DFT results

Calculations on Pd4PtZn5 (space group P4/mmm) with r2SCAN meta-GGA yield an ε2 at 0.5 eV excluding the intraband (Drude) term of 19, an ε2 at 0.75 eV excluding the intraband (Drude) term of 12, an ε2 at 1 eV excluding the intraband (Drude) term of 13, an ε2 at 1.25 eV excluding the intraband (Drude) term of 13, an ε2 at 1.5 eV excluding the intraband (Drude) term of 11 and an ε2 at 2 eV excluding the intraband (Drude) term of 11. With r2SCAN meta-GGA, we obtain for Y2Au2Zn15 (space group R-3m) a bulk modulus B of 100 GPa. With r2SCAN meta-GGA, we obtain for VRhGa2 (space group P4/mmm) an ε2 at 0.5 eV excluding the intraband (Drude) term of 52, an ε2 at 0.75 eV excluding the intraband (Drude) term of 30, an ε2 at 1 eV excluding the intraband (Drude) term of 26, an ε2 at 1.25 eV excluding the intraband (Drude) term of 23, an ε2 at 1.5 eV excluding the intraband (Drude) term of 39 and an ε2 at 2 eV excluding the intraband (Drude) term of 20. Calculations on Ti4Nb3Sn (space group P4/mmm) with r2SCAN meta-GGA yield a titanium 3d occupation number per atom of 2.9, a Ti 3d-band center vs. EF (occupied states) of -1.28 eV, a niobium 4d occupation number per atom of 4.5, a Nb 4d-band center vs. EF (occupied states) of -1.51 eV, a tin 5s occupation number per atom of 1.3 and a Sn 5s-band center vs. EF (occupied states) of -8.29 eV. Calculations on YAg3Ga3 (space group P2_1/m) with r2SCAN meta-GGA yield a volume-normalized absorption cross section of a small nanosphere in water (400–700 nm) of 13 μm²/μm³ and a volume-normalized absorption cross section of a small nanosphere in water (700–1350 nm) of 3.8 μm²/μm³. With r2SCAN meta-GGA, we obtain for Co5Ni7 (space group Cmmm) a minimum cobalt–nickel bond distance d_min of 2.44 angstrom, a distance between nearest nickel atoms of 2.44 angstrom and a distance between nearest cobalt atoms of 2.45 angstrom. Calculations on Ni2VS3 (space group P21/m) with r²SCAN+rVV10 yield a D(EF) of 0.46 per eV per atom. Calculations on ordered YSb0.25As0.5P0.25 (space group P2/m) with r²SCAN+rVV10 yield a Bader partial charge averaged over Y sites of 1.81 e, a Bader partial charge averaged over Sb sites of -1.68 e, a Bader partial charge averaged over As sites of -1.82 e and a Bader partial charge averaged over P sites of -1.89 e.